- amorphous Si<sub>36</sub>F<sub>8</sub>O<sub>68</sub> representing fluorosilicate glass (SiOF) with 7 at.% F, one H2 molecule, most favorable site in one cell, center to nearest glass atom 2.77 Å before insertion, shortest contact after insertion 2.61 Å for H–F: rev-vdW-DF2 on r2SCAN+rVV10 geometries (remark: not checked against measurements; the glass is a bond-switching model) solution energy (from the free gas, negative if bound) -0.10 eV
- wurtzite GaN in P63mc, Ge on N's site, net spin 2 μB at charge +1 and 1 μB at charge 0: DD-r2SCAN (remark: such barriers missed their lab check, and real ones can be far lower) Marcus capture barrier (electron capture at charge +1) 1.17 eV, Marcus capture barrier (hole capture at charge 0) 0.44 eV